Within HSE06 hybrid DFT, Pb2Sb2O4BrCl (Amm2) (remark: doubtful: it includes the strain energy of another functional's geometry) is found to have an energy relative to the composition-weighted average of PbSbO2Br and PbSbO2Cl in their Cmcm forms of 2.441 meV per atom.